Calculated properties

CuZnZr6 [Pm-3, no. 200] by DFT (r2SCAN) => plasma frequency 3.80 eV, r.m.s. Fermi speed 3.22 ×10⁵ m/s, resistivity–mean free path product (ρλ) 12.9 ×10⁻¹⁶ Ω m², transport spin polarisation -1 %
AgGa2Y2 [C2/m, no. 12] by DFT (r2SCAN) => mean atomic volume 22 Å^3/atom